Calculated properties

According to LAK on r2SCAN geometries, an O atom (neighbours Ga at 1.83 Å (which has 4 O), Zn at 2.02 Å (4 O), In at 2.11 Å (5 O); 2.98 Å from the defect) at interstitial H (charge -1; as H on metal; nearest metals Ga at 1.5 Å, Ga at 2.5 Å, Zn at 2.8 Å, Ga at 3.3 Å and Ga at 3.4 Å) in a-InGaZnO4 at a low density of 5.53 g/cm³ (remark: such values missed their lab check; a learned potential made the glass; usually not the lowest form at this charge; includes a lasting rearrangement of the glass) has a ¹⁷O quadrupolar coupling constant C_Q of 2.50 MHz and an asymmetry ηQ of the quadrupole coupling tensor of 0.47.
At the r2SCAN level, an O atom (bonded to 2 In, 1 Ga and 1 Zn; 3.34 Å from the defect) at an O vacancy holding one H (charge +1; as H on metal; the missing O was bonded to 2 Ga and 1 Zn; nearest metals Ga at 1.9 Å, Zn at 1.9 Å, Ga at 2.4 Å, Ga at 2.4 Å and Ga at 3.4 Å) in amorphous phase of In-Ga-Zn-O with 2:1:1 cation stoichiometry (remark: such values missed their lab check; a learned potential made the glass) shows a ¹⁷O quadrupolar coupling constant C_Q of 2.52 MHz and an asymmetry ηQ of the quadrupole coupling tensor of 0.69.
At the HSE06 on r2SCAN geometries level, an O atom (bonded to 2 Ga and 1 Zn; 2.65 Å from the defect) at an O vacancy (charge 0; the missing O was bonded to 1 Ga and 2 Zn; nearest metals Ga at 1.4 Å, Zn at 1.6 Å, Zn at 2.2 Å, Ga at 3.1 Å and Ga at 3.5 Å) in amorphous Ga-Zn mixed oxide with a molar Ga-to-Zn ratio of 1:1 (remark: such values missed their lab check; a learned potential made the glass) shows a ¹⁷O quadrupolar coupling constant C_Q of 5.40 MHz.
At the HSE06 on r2SCAN geometries level, an O atom (bonded to 1 In, 1 Ga and 1 Zn; 3.05 Å from the defect) at an O vacancy holding one H (charge +1; as H on metal; the missing O was bonded to 2 In and 2 Zn; nearest metals Zn at 1.9 Å, In at 2.0 Å, In at 2.2 Å, Zn at 2.4 Å and Zn at 3.0 Å) in amorphous phase of In-Ga-Zn-O with 5:1:6 cation stoichiometry (remark: such values missed their lab check; a learned potential made the glass; the sign means little, as η is near 1) shows a ¹⁷O quadrupolar coupling constant C_Q of 3.86 MHz.
According to LAK on r2SCAN geometries, an O atom (bonded to 4 Zn; to 3 Zn without the defect; 2.80 Å from the defect) at interstitial H (charge -1; as H on metal; nearest metals Zn at 1.6 Å, Zn at 1.7 Å, Zn at 3.2 Å, Zn at 3.2 Å and Zn at 3.2 Å) in amorphous Ga-Zn mixed oxide with a molar Ga-to-Zn ratio of 1:5 (remark: such values missed their lab check; a learned potential made the glass; usually not the lowest form at this charge) has a ¹⁷O quadrupolar coupling constant C_Q of 3.68 MHz.
At the HSE06 on r2SCAN geometries level, an O atom (bonded to 3 In; 3.58 Å from the defect) at interstitial H (charge -1; as a hydroxyl; nearest metals Ga at 2.4 Å, In at 2.6 Å, Ga at 2.6 Å, In at 3.0 Å and Zn at 3.1 Å) in amorphous phase of In-Ga-Zn-O with 2:3:1 cation stoichiometry (remark: such values missed their lab check; a learned potential made the glass; metals trap two of the electrons, and in HSE06 such forms are almost never as stable as charge +1) shows a ¹⁷O quadrupolar coupling constant C_Q of 3.63 MHz.
According to HSE06 on r2SCAN geometries, an O atom (bonded to 4 Zn; 3.34 Å from the defect) at interstitial H (charge -1; as H on metal; nearest metals Zn at 1.6 Å, Zn at 1.7 Å, Zn at 2.7 Å, Zn at 2.8 Å and In at 2.8 Å) in amorphous In-Zn mixed oxide with a molar In-to-Zn ratio of 1:5 (remark: such values missed their lab check; a learned potential made the glass; usually not the lowest form at this charge) has a ¹⁷O quadrupolar coupling constant C_Q of 3.23 MHz.
According to LAK on r2SCAN geometries, an O atom (bonded to 2 In and 1 Zn; 3.31 Å from the defect) at interstitial H (charge -1; as a hydroxyl; nearest metals In at 2.6 Å, Zn at 2.7 Å, In at 2.7 Å, In at 2.7 Å and In at 2.8 Å) in amorphous In-Ga-Zn oxide (In:Ga:Zn = 2:1:2) (remark: such values missed their lab check; a learned potential made the glass; it may ionize in a larger cell; metals trap two of the electrons, and in HSE06 such forms are almost never as stable as charge +1; includes a lasting rearrangement of the glass) has a ¹⁷O quadrupolar coupling constant C_Q of 3.82 MHz.